Relaxed structures from a DFT study of the gas-phase ligand exchange HfH3Cl + BH3 → HfH4 + BH2Cl

They can include metastable forms and fragments. Learned potentials proposed many of the starting structures.

The reactants' complex (1 B, 1 Cl, 6 H and 1 Hf atoms, singlet), relaxed in ωB97X-D3(BJ):
9
pbc="F F F"
Hf 0.643 0.549 -0.48
Cl 2.923 0.192 -0.165
H 0.312 2.306 -0.055
H -0.97 -0.795 -0.622
H 0.311 0.366 -2.278
B -0.89 -0.722 0.63
H -0.97 0.509 0.871
H -1.667 -1.4 1.222
H 0.309 -1.004 0.876
